DFT results

- Ti(C2H5)Cl3 adsorbed at the Al-terminated γ-TiAl(110) surface: rev-vdW-DF2 (remark: this method missed its lab check) E_form using solid Ti and CH4, HCl and H2 gases as references -4.58 eV
- adsorbed COH on Si/Ti-terminated Ti5Si3(0001): optB88-vdW//rev-vdW-DF2 (remark: the same calculation in rev-vdW-DF2 missed its lab check; the program warned about an electronic state) formation energy (gas-phase references: CH4, H2O, H2) 0.85 eV
- F on O's site in amorphous In-Ga-Zn oxide (In:Ga:Zn = 1:3:6), at an O site originally bonded to Zn at 1.97 Å, Zn at 1.97 Å, Zn at 1.98 Å, Zn at 2.07 Å, Fermi level at the conduction band minimum, against ½F2 and ½O2: DFT-r2SCAN (remark: a learned potential made the glass; not checked against measurements; one site in one model) defect formation energy E^f[X^q] for q = +1 -0.79 eV
- Al-terminated RuAl(100) with an adsorbed Si atom: optB88-vdW//rev-vdW-DF2 (remark: the same calculation in rev-vdW-DF2 missed its lab check) formation energy relative to SiH4(g) and H2(g) 0.10 eV